| formula | system | method | remark | result |
|---|---|---|---|---|
| gaseous Si(CF3)4 | name: tetrakis(trifluoromethyl)silane | binary-encounter-Bethe (BEB) theory on G0W0 levels//ωB97X-D3(BJ) | this method missed its lab check | peak electron-impact total ionization cross section (TICS) 21.5 Å² |
| gaseous MoF2Cl | name: chlorodifluoromolybdenum | binary-encounter-Bethe (BEB) theory on G0W0 levels//ωB97X-D3(BJ) | not checked against measurements | peak electron-impact total ionization cross section (TICS) 10.4 Å²; peak position of the electron-impact ionization cross section 87 eV |
| gaseous AsH(tBu) | name: (tert-butyl)hydridoarsenic | binary-encounter-Bethe (BEB) theory on Hartree-Fock orbitals with an ωB97M-V threshold | this method missed its lab check | peak electron-impact total ionization cross section (TICS) 15.0 Å² |
| gaseous SnH2(tBu) | name: (tert-butyl)dihydridotin | binary-encounter-Bethe (BEB) theory on Hartree-Fock orbitals with an ωB97M-V threshold | this method missed its lab check | peak electron-impact total ionization cross section (TICS) 15.6 Å² |
| gaseous V(OMe) | name: methoxovanadium | binary-encounter-Bethe (BEB) theory on G0W0 levels//ωB97X-D3(BJ) | not checked against measurements | peak electron-impact total ionization cross section (TICS) 10.1 Å²; peak position of the electron-impact ionization cross section 76 eV |
| gaseous Hf(NEtMe)4 | name: tetrakis(ethylmethylamido)hafnium (TEMAH) | binary-encounter-Bethe (BEB) theory on G0W0 levels//ωB97X-D3(BJ) | not checked against measurements | peak electron-impact total ionization cross section (TICS) 52.8 Å²; peak position of the electron-impact ionization cross section 72 eV |
| gaseous [GaBr3]2 | name: gallium tribromide dimer | binary-encounter-Bethe (BEB) theory on Hartree-Fock orbitals with an ωB97M-V threshold | this method missed its lab check | peak electron-impact total ionization cross section (TICS) 26.4 Å² |
| gaseous InBr | name: indium monobromide | binary-encounter-Bethe (BEB) theory on G0W0 levels//ωB97X-D3(BJ) | this method missed its lab check | peak electron-impact total ionization cross section (TICS) 9.27 Å² |
| gaseous VCl3(NCO) | name: trichloro(isocyanato)vanadium | binary-encounter-Bethe (BEB) theory on G0W0 levels//ωB97X-D3(BJ) | not checked against measurements | peak electron-impact total ionization cross section (TICS) 17.6 Å²; peak position of the electron-impact ionization cross section 78 eV |
| gaseous AlHBr | name: bromohydridoaluminium | binary-encounter-Bethe (BEB) theory on G0W0 levels//ωB97X-D3(BJ) | this method missed its lab check | peak electron-impact total ionization cross section (TICS) 8.44 Å² |
| gaseous Mo(OH)2 | name: dihydroxomolybdenum | binary-encounter-Bethe (BEB) theory on G0W0 levels//ωB97X-D3(BJ) | not checked against measurements | peak electron-impact total ionization cross section (TICS) 10.3 Å²; peak position of the electron-impact ionization cross section 78 eV |
| gaseous SnHMe3 | name: hydridotrimethyltin | binary-encounter-Bethe (BEB) theory on G0W0 levels//ωB97X-D3(BJ) | this method missed its lab check | peak electron-impact total ionization cross section (TICS) 14.5 Å² |